Calculated properties

| Crystal | Space group | System | Method | Electron effective mass m* [mₑ] |
|---|---|---|---|---|
| Al3PAs2 | P3m1 | - | hybrid DFT (HSE06) | 0.37 |
| Cs2Cu2SSe | #38 | - | TASK | 0.44 |
| Mg2LiInS4 | #121 | - | r²SCAN+D4 | 0.34 |
| YInCu2O4 | #166 | 1 + 1 superlattice | mBJ | 0.60 |
| BaSrCa3O5 | #8 | - | DFT (PBEsol) | 0.54 |
| BaMgGeSe4 | #125 | - | DFT (r2SCAN) | 0.46 |
| BaCa4Bi2O2 | #25 | - | DFT (r2SCAN) | 0.18 |
| yttrium monoaluminate | #156 | - | DFT (LDA) | 0.39 |